DFT results

transition-state theory on rev-vdW-DF2//r2SCAN+rVV10 predicts that the reaction AsH2* + H* → AsH* + H2(g) (elimination from an adsorbed fragment; the group's H leaves with the other site's H, and its As atom bonds to that site) at two neighbouring atoms of a step's edge (Si-AsH2 and Si-H) on otherwise hydrogen-covered silicon (001)-(2×1) surface with SB steps in the nonrebonded configuration (4.73 nm² simulation cell) (remark: not checked against measurements) has a log10 of the rate constant of crossing the barrier in s⁻¹ (from the start of the path, 400 °C) of 0.4, a log10 of the rate constant of crossing the barrier in s⁻¹ (from the start of the path, 600 °C) of 3.5, a log10 of the rate constant of crossing the barrier in s⁻¹ (from the start of the path, 800 °C) of 5.5 and a log10 of the rate constant of crossing the barrier in s⁻¹ (from the start of the path, 1000 °C) of 6.9.